First-principles data

DFT-r2SCAN predicts that SrHfF₆ in R3̄m, #166 (using the SrTiF₆ cell parameters) (remark: without LO-TO splitting) has a top optical phonon of 672 cm⁻¹.

DFT-PBEsol predicts that B6N5P in Pmm2 (remark: without LO-TO splitting) has a top optical phonon of 1159 cm⁻¹.